Computed values

At the DFT (PBEsol) level, the WMo2(100) surface [Fmmm, #69] (thickness t = 6.3 Å) shows a mean distance to the closest neighbouring atom of 2.573 Å, a slab thickness d between the centres of the outermost atoms of 4.410 Å and a shortest nearest-neighbor distance of 2.544 Å.
According to DFT (PBE), the HfZr2N3(010) surface [Pmmn, #59] (thickness t = 9.2 Å) has a mean distance to the closest neighbouring atom of 2.207 Å, a slab thickness d between the centres of the outermost atoms of 7.045 Å and a shortest nearest-neighbor distance of 2.113 Å.